Simulation summary

Q: What does SevenNet-l3i5 (machine-learned potential) give for a neutral v_{O} center (next to 1 Ca, 3 O and 3 Rh) in Ca2Rh3AgO8 (R3m) (56-atom cell, from the pure elements)?
A: The formation enthalpy is 2.81 eV.

Q: What does r2SCAN+rVV10 give for a neutral v_{Al} center (site 1 of 9) in Pt5NiAl9 (P3m1) (45-atom cell, from the pure elements)?
A: The formation enthalpy is 2.47 eV.

Task: estimate the r2SCAN result for a neutral P_{Al} center (site 1 of 5) in In2Al5P4As3 (R3m) (42-atom cell, from the pure elements).
Answer: formation enthalpy 3.26 eV

Task: estimate the r2SCAN-L result for a neutral Li-on-Zn antisite (3-fold site) in LiZnBO3 (P-1) (48-atom cell, from the pure elements) (remark: doubtful: it includes the strain energy of another functional's geometry).
Answer: formation enthalpy 0.45 eV